compound, symmetry, system, method, remark, result
silver (Ag), -, sheared by +3% between the [110] and [001] axes, AM05, doubtful, E_strain 1.803 meV atom⁻¹
antifluorite sodium selenide, Fm-3m, uniaxial strain ε = -3% along [001], DFT-LDA, -, E_strain 3.253 meV atom⁻¹; uniaxial tensile stress (negative in compression) -1.236 GPa
tetragonal B3N2As, I-4m2, -0.8% (001) biaxial strain, PET-MAD-S 1.6 (machine-learned potential), -, E_strain 1.217 meV atom⁻¹; mean biaxial stress (tension positive) -3.008 GPa
rock-salt HfN, Fm-3m, +3% uniaxial strain along [001], SevenNet-l3i5 (machine-learned potential), -, E_strain 12.46 meV atom⁻¹; uniaxial tensile stress (negative in compression) 10.94 GPa
rorisite (CaFCl), P4/nmm, +3% biaxial strain in the (001) plane, optB88-vdW, -, E_strain 8.329 meV atom⁻¹; mean biaxial stress (tension positive) 2.468 GPa
tetragonal ruthenium dioxide (RuO2), P42/mnm, -1.5% (001) biaxial strain, PET-MAD-S 1.6 (machine-learned potential), -, E_strain 6.040 meV atom⁻¹; mean biaxial stress (tension positive) -6.349 GPa
3C-SiC, F-43m, -1.6% uniaxial strain along [110], Tersoff (force field), -, E_strain 3.740 meV atom⁻¹; uniaxial tensile stress (negative in compression) -7.224 GPa
NiSi2, Fm-3m, +3% shear strain between [001] and [110], GFN1-xTB (tight binding), -, E_strain 0.980 meV atom⁻¹; shear stress component 0.561 GPa
wurtzite Si0.5Ge0.5, P63mc, +1.2% (0001) biaxial strain, r2SCAN meta-GGA, -, E_strain 3.858 meV atom⁻¹; mean biaxial stress (tension positive) 2.500 GPa
Ti2CGe MAX phase, -, "under biaxial strain of +3% in the (0001) plane, other dimensions fixed", MACE-MPA-0 (machine-learned potential), -, E_strain 27.43 meV atom⁻¹; mean biaxial stress (tension positive) 10.02 GPa
trigonal ordered AlP0.5As0.5, P3m1, -2.4% (11-20) biaxial strain, GFN1-xTB (tight binding), -, E_strain 9.677 meV atom⁻¹; mean biaxial stress (tension positive) -2.934 GPa
hexagonal WC, P-6m2, +2.25% biaxial strain in the (10-10) plane, CHGNet 0.3.0 (machine-learned potential), -, E_strain 11.98 meV atom⁻¹; mean biaxial stress (tension positive) 7.465 GPa